First-principles data

formula; symmetry; case; observed; method; remark; result
rhombohedral La₄Ti₃O₁₂; R-3, #148; -; -; r2SCAN+rVV10; -; magnetic moment 0.00 μ_B/atom
rhombohedral Pm₂Ga₂Se; R-3m, #166; -; -; HSE06+D3; 4f levels left out; calculated band gap 0.00 eV
orthorhombic Pt₂TiSi; Pnma, #62; (110)-oriented surface, slab: large; -; RPBE; -; DFT (RPBE) adsorption energy for Cl* -1.27 eV
orthorhombic Pr₂Ni₂Au; Cmmm, #65; -; -; r2SCAN; -; volume per atom 21.0 Å^3/atom
tetragonal TlLaTe₄; P4/nbm, #125; -; -; r2SCAN+rVV10; -; volume per atom 34.8 Å^3/atom
monoclinic CaMnSi₂O₆; C2/c, #15; -; formation enthalpy = -2947.2 kJ/mol (clinopyroxene, 298 K); r2SCAN; -; formation enthalpy -2.94 eV atom⁻¹
monoclinic SnIr₂O₆; C2/m, #12; -; -; HSE06; -; calculated smallest direct gap 1.56 eV
trigonal Ag₈Al₇BO₁₆; P-3m1, #164; -; -; HSE06; -; volume per atom 10.7 Å^3/atom
tetragonal CdIn₁₆Ge₇Te₃₂; I-4, #82; (123)-oriented surface; -; r2SCAN; perhaps lowered by a distortion; surface formation energy 0.24 J/m2
hexagonal HfZrAg₂Ga₂; P-6m2, #187; (0001)-oriented surface; -; r2SCAN; -; surface formation energy 1.61 J/m2
monoclinic zirconium molybdate (ZrMo₂O₈); C2/m, #12; W interstitial; -; the study of a defect in HSE06 (with r2SCAN+rVV10's lattice and size correction); -; "donor ionisation energy EC − ED calculated with HSE06 0.12 eV; HSE06 ionization energy of the deepest defect level, measured from the nearer band edge 1.98 eV"
tetragonal Nb₂WB₂; P4/mbm, #127; -; -; r2SCAN; -; volume per atom 12.3 Å^3/atom
BiRuO5; P1; -; -; r2SCAN; -; calculated band gap 0.27 eV
orthorhombic LaAsS; Pnma, #62; -; -; r2SCAN+rVV10; -; K0 79 GPa
tetragonal PtCu; P4/mmm, #123; -; -; r2SCAN; -; formation enthalpy -0.15 eV atom⁻¹
cubic Co₇NiSi₁₆; Fm-3m, #225; dilute solid solution of copper; -; r2SCAN; -; "copper heat of solution -0.10 eV; solution enthalpy ΔH_sol of Cu at the solid solubility limit 0.00 eV; ΔV per Cu atom 2.5 Å^3"
tetragonal MnPd₂; I4/mmm, #139; -; -; r2SCAN; -; "mass density 10.04 g/cc; ΔE vs. competing phases 28 meV/atom; cohesive energy Ec 4.24 eV atom⁻¹; N(EF) 0.28 per eV per atom"
cubic ordered Mg₀.₇₅Zn₀.₂₅Te; P-43m, #215; neutral vacant Mg site, Mg-rich chemical potentials; -; r2SCAN; -; E_form 4.12 eV
Ti3H2; Immm; -; -; r2SCAN; -; formation enthalpy -0.28 eV atom⁻¹
monoclinic Ni₇FeTa₁₆O₄₈; C2/m, #12; -; -; r2SCAN+U; -; magnetic moment 0.03 μ_B/atom
cubic Fe₃Co₄Ga; Im-3m, #229; -; -; r2SCAN; -; "mass density 8.56 g/cc; ΔE vs. competing phases 20 meV/atom; cohesive energy Ec 4.69 eV atom⁻¹; N(EF) 0.18 per eV per atom"
monoclinic FeTaTe₂; P2₁/c, #14; -; -; r2SCAN+rVV10; -; formation enthalpy -0.27 eV atom⁻¹
Sr3Ga3Ge2SbO14; P321; -; -; HSE06; -; calculated band gap 5.05 eV
ErVO4; I41/a; neutral V vacancy, V-rich; -; r2SCAN; -; E_form 13.57 eV
orthorhombic Y₂Co₃Ge₅; Ibam, #72; -; -; r2SCAN; -; "degree of elongation of the equilibrium particle shape 1.17; flatness of the equilibrium crystal shape 1.054; Wulff area fraction of the main facet family 29 %; Wulff-averaged surface energy 1.29 J/m2; formation energy ΔEf for a 5 nm crystallite -0.365 eV atom⁻¹; sphericity (Wulff construction) 0.94"
cubic Pb₁₆CrTi₁₅O₄₈; Fm-3m, #225; -; -; PBEsol; -; formation enthalpy -2.31 eV atom⁻¹
monoclinic yttrium molybdate (Y₂Mo₃O₁₂); C2/c, #15; -; -; the study of doping limits (r2SCAN, against HSE06's band edges); -; "n-type Fermi-level pinning position below the conduction band edge 0.04 eV; p-type pinning level E_pin − E_VBM 2.44 eV"
tetragonal Cu₁₆Mg₈RhGe₇Te₃₂; I-42m, #121; -; -; r2SCAN+rVV10; the magnetic order is undecided; magnetic moment 0.02 μ_B/atom
Hf3TiC4; R-3m; (01-18) surface; -; RPBE; -; DFT (RPBE) adsorption energy for C* 1.32 eV
monoclinic cadmium phosphate (Cd₃(PO₄)₂); P2₁/c, #14; -; -; r2SCAN; -; calculated band gap 2.89 eV
monoclinic strontium monofluorophosphate (SrPO₃F); P2₁/c, #14; (001)-oriented surface; -; r2SCAN; about 0.5 eV less on a face of like energy; "semilocal EA 1.29 eV; semilocal IP 7.50 eV"
orthorhombic Y₁₅MoPt₁₆P₁₆; Fmm2, #42; spin-unpolarized; -; r2SCAN; -; formation enthalpy -1.42 eV atom⁻¹